Computed values

Within r2SCAN meta-GGA, Si3Ge (P-4m2) with Tl on 6.25% of the Ge sites (7.5×10²⁰ cm⁻³) (ordered alloy, periodic array of neutral dopants, at the undoped r2SCAN lattice) (remark: not checked against measurements) is found to have a Δ(EV − EF) due to SOC for the undoped host with rigid bands at the same hole concentration p of 0.036 eV.
Within r2SCAN meta-GGA, heavily Cd-doped InAlP2 (P-4m2) with 3.12% substitution on the In sublattice (3.4×10²⁰ cm⁻³) (ordered alloy, periodically repeated neutral dopants, lattice constants fixed at the undoped r2SCAN values) (remark: not checked against measurements) is found to have a Δ(EV − EF) due to SOC for the undoped host with rigid bands at the same hole concentration p of 0.024 eV.